* CuCl2(001), top Cu atom (originally bonded to 4 Cl) carrying 1 dmae (the surface has 1 Cl fewer; dmae = 2-dimethylaminoethoxide), 1.67 nm^2 surface supercell: r²SCAN+rVV10 (remark: a lower magnetic state may exist) Bader charge of the Cu atom 1.05 e, total Bader charge of the ligands -0.31 e, outward displacement of the Cu atom 1.40 Å, length of the Cu atom's shortest bond to the surface 2.32 Å, number of the Cu atom's remaining bonds to the surface 3
* alpha-quartz SiO2 (P3221), nearest-neighbor Mg_Si–P_Si pair, charge 0, spin 1/2, about C1 symmetry, nucleus: P with 4 O at 1.48 to 1.55 Å, part of the defect, 4.16 Å from the atom with the most spin: r²SCAN on HSE06 geometries (remark: HSE06, which gave the structure, may spread the hole too far; the isotropic part lacks core polarization) isotropic ³¹P hyperfine coupling a -0.34 MHz, axial ³¹P hyperfine coupling b (A∥ = a + 2b) 0.35 MHz
* C_O+H near the a-SiO2/a-InGaZnO4 interface (model 2), 1.7 Å from interface 1 on the amorphous SiO2 side: HSE (remark: one site in one model; a metastable level; the passivant doesn't stay bonded at the defect; includes a wider rearrangement of the stack; its depth differs with its charge; this method missed its lab check) transition level above valence band of amorphous InGaZnO4 (+3/+2) 1.54 eV
* an isolated pair of neutral Co and Hg atoms, lowest electronic state found, spin-unrestricted: scalar-relativistic r²SCAN expectation value of S² (2.4 Å apart) 3.78
* hcp Ru(0001) / Rh2Si-terminated MnP-type RhSi(101) junction, from bottom to top, 12:3 cell coincidence, strain no more than 2.1%, close-packed rows aligned: GGA-PBEsol (remark: the same calculation in r2SCAN missed its lab check; an idealized interface) work of adhesion (between the lower Ru and the upper RhSi) 4.05 J/m²
* amorphous gallium zinc oxide with an atomic Ga:Zn ratio of 5:1, O vacancy (charge +1; the missing O was bonded to 3 Ga; nearest metals Ga at 2.0 Å, Ga at 2.4 Å, Ga at 2.5 Å, Ga at 3.1 Å and Zn at 3.5 Å): HSE (remark: not checked against measurements; a learned potential made the glass) energy relative to the mean of the two neighbouring charge states (positive if this form is never stable) 0.62 eV
* W(110) with a terrace Cl coverage of 3.5 nm⁻², etch step *WOCl2 + *Cl → WOCl3(g) (the W is an adatom, and takes Cl from the terrace), 1.13 nm^2 surface supercell: RPBE//r²SCAN+rVV10 (remark: not checked against measurements; a higher saddle may lie on the way) activation barrier 0.66 eV
* gaseous GeCl3(NC4H8), name: trichloro(pyrrolidino)germane: binary-encounter-Bethe (BEB) theory on Hartree-Fock orbitals with an ωB97M-V threshold (remark: not checked against measurements) electron-impact ionization rate coefficient (Maxwellian electrons, kT = 2 eV) 3.8e-16 m³/s, electron-impact ionization rate coefficient (Maxwellian electrons, kT = 3 eV) 3.5e-15 m³/s, electron-impact ionization rate coefficient (Maxwellian electrons, kT = 5 eV) 2.6e-14 m³/s, electron-impact ionization rate coefficient (Maxwellian electrons, kT = 10 eV) 1.5e-13 m³/s
* bare Ru(0001), reaction RuO4 → RuO3* + O* at a full inhibitor layer of pyridine (bound by pyridine → pyridine*; 2.5 per nm²), 1.57 nm² cell, gas at 10 Pa: transition-state theory on rev-vdW-DF2//r²SCAN+rVV10 (remark: not checked against measurements; an unconfirmed saddle; its electronic state is in doubt; other bonds change too; with estimated vibrations) log10 of the net rate per site in s⁻¹, ignoring competing reactions (150 °C) 4.3, log10 of the net rate per site in s⁻¹, ignoring competing reactions (250 °C) 4.2, log10 of the net rate per site in s⁻¹, ignoring competing reactions (350 °C) 4.0
* diffusion of the O vacancy along the Σ5 (210)[001] symmetric tilt grain boundary in rock-salt MgO, charge state q = +2: DD-PBE0 (remark: not checked against measurements; no finite-size charge correction) migration barrier (along [001]) 1.37 eV, migration barrier (along [1-20]) 1.62 eV, migration barrier in the easiest direction minus the bulk's -0.85 eV
* N on O's site in amorphous In-Ga-Zn oxide (In:Ga:Zn = 1:2:1), mean over sites: HSE (remark: a learned potential made the glass; not checked against measurements, and a related check on crystals missed) transition level above valence band (+1/-1) 1.76 eV
* TiRuGe (Ima2), r2SCAN structure, axes c < a < b: LAK ballistic conductance per area (across the (111) plane) 0.186 ×10¹⁵ S/m²
* loss of one Cl atom from adsorbed MoCl4 to the Mo(110) surface, leaving MoCl3* and Cl*: harmonic transition-state theory on optB88-vdW//rev-vdW-DF2 (remark: the same calculation in rev-vdW-DF2 missed its lab check on barriers; the barrier may be too low, as DFT didn't follow the whole path; it probably has a faster way to split) log10 of the forward rate constant in s⁻¹ (200 °C) 10.4, log10 of the forward rate constant in s⁻¹ (300 °C) 10.9, log10 of the forward rate constant in s⁻¹ (400 °C) 11.2, log10 of the backward rate constant in s⁻¹ (300 °C, per site at unit coverages) 13.1, log10 of the reaction probability per collision from the gas (300 °C) 0.0
* the aqueous equilibrium [Ge(HO2)(OH)4]⁻ + H2O ⇌ [Ge(HO2)(OH)5]²⁻ + H⁺, ligand, in any protonation state: peroxide: r²SCAN-D4/SMD//B3LYP-D4 with no outer waters and a literature proton hydration energy (remark: the same calculation in ωB97M-V/SMD missed its lab check; the method's mean absolute error on like measurements is 4.0 log units) pKa at 25 °C 17.7
* a-InGaZnO4 (cooling rate 3 K/ps), Zn atom (bonded to 4 O; 2.95 Å from the defect) at an O vacancy holding one H (charge +1; as H on metal; the missing O was bonded to 1 In, 1 Ga and 2 Zn; nearest metals Zn at 1.8 Å, In at 2.2 Å, Zn at 2.3 Å, Zn at 3.0 Å and Ga at 3.1 Å): HSE06 on r²SCAN geometries (remark: such values missed their lab check; a learned potential made the glass) quadrupole coupling C_Q of ⁶⁷Zn -19.3 MHz
* CO on Si-terminated hexagonal MoSi2(10-11): detailed balance with unit sticking on rev-vdW-DF2 (remark: this method missed its lab check on binding energies) log10 of the desorption rate constant in s⁻¹ (200 °C) 1.8, log10 of the desorption rate constant in s⁻¹ (300 °C) 4.2, log10 of the desorption rate constant in s⁻¹ (400 °C) 5.9